{"compound": "LaGaN", "space_group": "R-3m, no. 166", "method": "r²SCAN", "absorption of a small sphere in water (400 to 700 nm) [μm²/μm³]": 11, "absorption of a small sphere in water (700 to 1350 nm) [μm²/μm³]": 3.2}